DFT-PBEsol run on NpO2 (Fm-3m) finished: a-axis lattice constant = 5.321 angstrom, mass per unit volume = 11.86 g/cm^3, ⟨dNN⟩ = 2.304 angstrom [experimental value: a = 5.425 Å (cubic), density 11.1 g/cm³ (cubic, 298 K)]